1. NaCaIrH6 (P4/nmm), +0.8% biaxial strain in the (001) plane: DFT-HSE06 (remark: doubtful) orientationally averaged effective hole mass (harmonic average) 3.431 m_e
2. HfNbCSn (P-3m1, #164): PET-OMAD-S (machine-learned potential) (remark: without LO-TO splitting) highest phonon wavenumber at q = 0 (without LO–TO splitting) 613 cm-1
3. Na2La2SbCl5 (I4/mmm, #139), under 1 GPa pressure: GW (G0W0 from HSE06) calculated smallest valence-to-conduction band gap at the same k-point 0.576 eV
4. Ge2SiN4 (I-42d), +1% uniaxial strain along [001]: DFT-HSE06 mean atomic volume 10.6 Å3/atom
5. Cu2CdGeS2Se2 (C2, #5): DFT-r2SCAN orientationally averaged effective hole mass (harmonic average) 0.274 m_e
6. UPtSn (P-62m, #189): HISS DOS near EF (about ±0.2 eV) 0.227 states/eV per atom, spin polarisation near the Fermi level 42.62 %, largest on-site spin moment 2.710 Bohr magnetons
7. Ca2PtNi3P4 (P-4m2, #115): PET-OMat-S (machine-learned potential) ΔEf -0.82 eV per atom
8. CClN (R3m, #160): rVV10 elastic constant C13 1.60 GPa, elastic constant C33 78.58 GPa, elastic constant C44 2.24 GPa, ν (Hill average) 0.297
9. Y4CoCuPd (P2/m, #10): DFT-HSE06 calculated band gap 0.00 eV
10. La2GeCl2 (R-3m), +2.4% biaxial strain in the (0001) plane: r2SCAN+D3(BJ) mean atomic volume 31.3 Å3/atom
11. MgV2O4 (Cmcm, #63), ISPIN = 1: BEEF-vdW DOS near EF (about ±0.4 eV) 0.655 states/eV per atom
12. MgZn3Te4 (P-43m, #215): DFT-HSE06 bulk elastic modulus 45 GPa
13. MgSn2HgSe4 (Imma, #74), Imma site ordering, fraction of unlike pairs = 46%: DFT-r2SCAN ρ 6.521 g cm⁻³, mean NN distance 2.857 angstrom, lattice parameter a 8.149 angstrom, unit cell dimension b 8.224 angstrom, cell length c 11.83 angstrom
14. D022 Pd3In: DFT-PBEsol bulk elastic modulus 173 GPa
15. Sn3Ge3Pb2 (R3m, #160): DFT-PBEsol mean atomic volume 31.7 Å3/atom
16. Cs2TiWN4 (I-4, #82): r2SCAN+SOC electron effective mass 0.43 m_e
17. Mo4V5CrCo2 (C2/m, #12): PET-OMat-S (machine-learned potential) modulus of rigidity (Hill average) 56.04 GPa, modulus of elasticity (Hill average) 154.1 GPa, ν (Hill average) 0.375, speed of sound (longitudinal, polycrystalline) 5.833 km s⁻¹, isotropic aggregate VS 2.609 km s⁻¹, Debye temperature from elastic constants 367.2 K
18. Sr2PtCu (P63/mmc, #194), under biaxial strain of +1.5% in the (0001) plane: DFT-HSE06 mean atomic volume 33.4 Å3/atom
19. Ag3Ge (P63/mmc, #194): DFT (LDA) DOS near EF (about ±0.2 eV) 0.289 states/eV per atom
20. Ti5C4O (R-3m, #166): HISS calculated band gap 0.00 eV
21. C9H11NO3 (P1, #1), under 1 GPa pressure: G0W0+BSE exciton binding energy (lowest direct state) 1.436 eV, spectral position of the lowest-energy bright exciton 4.507 eV, index of refraction at 589 nm (excitons included) 1.757
22. CaPtSn (P213, #198): PET-OMat-S (machine-learned potential) modulus of rigidity (Hill average) 15.40 GPa, modulus of elasticity (Hill average) 41.48 GPa, elastic constant C11 72.43 GPa, elastic constant C12 31.49 GPa, elastic constant C44 12.71 GPa, ν (Hill average) 0.347
23. La4NbAs2Te (P2/m), on the lattice of La4SbAs2Te: DFT-PBEsol Debye temperature from elastic constants 205.4 K
24. Na2SnMoN4 (I-4): PET-OMat-S (machine-learned potential) elastic constant C44 49.95 GPa, ν (Hill average) 0.282, speed of sound (longitudinal, polycrystalline) 5.241 km s⁻¹, isotropic aggregate VS 2.886 km s⁻¹, Debye temperature from elastic constants 381.2 K
25. TaNb3Pd2Si4 (Cm): DFT-r2SCAN DOS near EF (about ±0.2 eV) 0.287 states/eV per atom
26. Pb2TaNbO7 (Amm2): DFT-HSE06 calculated smallest valence-to-conduction band gap at the same k-point 3.461 eV
27. Mn2ClI5 (Amm2, #38): DFT-HSE06 calculated band gap 0.00 eV
28. fcc Ar (Fm-3m, #225): HSE06+BSE exciton binding energy (lowest direct state) 2.487 eV, spectral position of the lowest-energy bright exciton 7.702 eV, index of refraction at 589 nm (excitons included) 1.393; vs expt.: exciton binding energy 2.1 eV (solid, single crystal, n=1 Frenkel exciton), refractive index 1.291 (solid, at 589 nm, 20 K)
29. SnHg5S3TeSe2 (Cm, #8): PET-OMat-S (machine-learned potential) lowest optical-branch frequency at the BZ center (negative for an imaginary mode) -93.17 cm-1
30. Zr3TaSb2As2 (P-6m2, #187): SevenNet-0 (machine-learned potential) lowest optical-branch frequency at the BZ center (negative for an imaginary mode) 31.13 cm-1
31. C18H10Cl2 (P-1): vdW-DF-cx calculated smallest valence-to-conduction band gap at the same k-point 1.218 eV
32. RhAgIr6 (P4/mmm, #123): PET-OMat-S (machine-learned potential) ΔEf 0.21 eV per atom